[PBEsol] Li2AgAuZrS4 (#23): bulk modulus = 35 GPa
[PBEsol] Ni2AuIn (#123) (remark: doubtful): mean Fermi velocity = 3.692 10⁵ m/s
[HSE06+D3] nitrogen dioxide (#204), under an applied pressure of 2 GPa: lowest optical phonon at the zone centre (negative if imaginary) = 71.91 cm⁻¹
[PBEsol] CaAg3Ge (#99), at the lattice parameters of CaPd3Ge: resistivity times mean free path, ρλ (along c) = 13.03 10⁻¹⁶ Ω m²
[revTPSS] Mg2NiAg3 (R-3m) (remark: doubtful: it includes the strain energy of another functional's geometry): formation energy = 0.00 eV per atom
[HSE06] ordered CsLiTe0.75S0.25 (#107): calculated smallest direct gap = 3.105 eV
[MACE-MPA-0 (machine-learned potential)] W5Mo4 (#139), under an applied pressure of 10 GPa: volume = 15.5 Å³ per atom
[PBEsol] ordered In0.625Al0.375P (#8): formation energy = -0.34 eV per atom